DFT results

BaSnS2 in #14; DFT-r2SCAN; bulk modulus 30 GPa
Fe8Ga in #139; r2SCAN+DMFT at 600 K with a fixed double counting; resistivity's change with a tenth of the assumed scattering rate 5 %; paramagnet's power factor at 600 K by DMFT 0.4 μW/(cm K²); electrons' thermal conductivity at 600 K by DMFT 13.6 W/(m K)
(111) ScMn4Ga4Al4 surface in #139; DFT-r2SCAN; surface energy 1.48 J/m2
Ti3CuAl2N in #227; DFT-r2SCAN; magnetic moment 0.00 μB/atom
CuCdAlTe3 in #8; a thermal average over PBEsol's bands (fitted to HSE06's, with spin-orbit coupling); electrons' conductivity mass on HSE06's bands 0.149 mₑ
Y3Sn in #86; DFT-r2SCAN; magnetic moment 0.00 μB/atom
(001) NbSiAs surface in #129; DFT-r2SCAN; surface energy 0.92 J/m2
Na2CaP4O12 in #125; PBE0; computed least direct gap 8.28 eV; density 2.86 g/cm³; energy above competing phases 0 meV/atom